First-principles data

HISS predicts that single hydrogen atom at an oxygen vacancy site in amorphous In-Sn-Zn oxide, cation ratio In:Sn:Zn = 4:1:1 (mean over sites) (remark: a learned potential made the glass; not checked against measurements; in r2SCAN it would probably ionise first at some sites) has a min. hopping barrier (single hop), H moving among metals, charge state +1 of 1.60 eV and a lowest elementary-step barrier for H leaving a metal to become a hydroxyl, charge +1 of 1.18 eV. hybrid DFT (HSE06) predicts that interstitial H in amorphous In-Sc oxide (In:Sc = 5:1) (mean over sites) (remark: a learned potential made the glass; not checked against measurements; in r2SCAN it would probably ionise first at some sites) has a min. hopping barrier (single hop), H moving among metals, charge state -1 of 0.79 eV. hybrid DFT (HSE06) gives interstitial hydrogen in amorphous InGaZnO$_{4}$ quenched at 270 K/ps (mean over 7 sites with 2 In + 1 Zn around the hydroxyl's O) (remark: a learned potential made the glass; not checked against measurements) a lowest single-step proton hopping barrier between O atoms, charge state +1 of 0.72 eV. DFT (r2SCAN) gives chlorine substituting for oxygen in amorphous indium gallium zinc oxide (In:Ga:Zn = 4:2:3) (mean over sites) (remark: a learned potential made the glass; not checked against measurements; a lower hop is often missed; one hop doesn't show how mobile it is) a lowest energy barrier for one Cl jump between sites at charge state +1 of 1.51 eV.